crystal & case & method & remark & spin-spin contribution to the zero-field splitting D [MHz] & absolute value of the rhombic ZFS parameter E (spin-spin part) [MHz] \\
\hline
A-type La₂O₃ & (N_O + N_O) complex, charge +2, spin 1, on the O site with 6 La at a mean 2.73 Å and the O site with 4 La at a mean 2.39 Å, about Cs symmetry & HSE & such values missed their lab check; not corrected for spin contamination; values under 150 MHz may be the supercell's & 19618 & 97 \\
cubic diamond (C) & (O_C + Mg_C) complex, charge 0, spin 1, about Cs symmetry & DD-PBE0 on HSE06 geometries & such values missed their lab check; the ground state is unsure; not corrected for spin contamination & -2854 & 239 \\